compound, space group, theory, result
CaIn3F8, "Pm-3m, cubic", r2SCAN+rVV10, "Drude plasma frequency for E ∥ a 2.52 eV; ħω_p,b 2.52 eV; plasma energy along the c direction 2.52 eV; highest Drude plasma frequency along any direction 2.52 eV"
zircon-type yttrium arsenate, -, "r2SCAN, quasi-harmonic to first order", "direction-averaged linear expansion coefficient αL(300 K) computed with the r2SCAN functional 3.8 ppm/K; linear thermal expansivity α averaged from 300 K to 1000 K using the r2SCAN meta-GGA 4.9 ppm/K; Grüneisen γ (300 K, r²SCAN) 0.65; r2SCAN thermal pressure coefficient at 300 K 1.51 MPa/K"